## Sr3Mg2O5 (Immm, orthorhombic)
r²SCAN results
theoretical density: 4.45 g/cc
decomposition energy ΔEd (compound minus competing phases): 245 meV/atom
E_coh: 5.03 eV per atom

## GaGeO3 (P-31m, trigonal)
r²SCAN results
G-modulus: 63 GPa
E: 165 GPa

## trirutile ZnSb2O6
r²SCAN results
phononic thermal conductivity κph parallel to the crystallographic a axis at 300 K from the BTE at the r2SCAN level: 18.87 W/(m K)
κ_lat,b (300 K, BTE, r2SCAN): 18.87 W/(m K)
c-axis κ_lat at 300 K from first-principles Boltzmann transport (r²SCAN): 19.97 W/(m K)
phonon mean free path at which the normalized cumulative κL reaches 0.5 (BTE with r2SCAN, T = 300 K): 69.8 nm
lattice contribution to the thermal conductivity at 300 K (directional average, single isotope per element, r2SCAN + BTE): 19.73 W/(m K)
relative weight of four-phonon processes in the scattering of heat-conducting phonons at 300 K (r2SCAN Boltzmann transport): 5.9 %

## chalcopyrite BeSnAs2 (I-42d, tetragonal)
HSE06 with spin-orbit coupling where it matters, at 300 K results
m*_DOS,h (HSE06): 0.29 m₀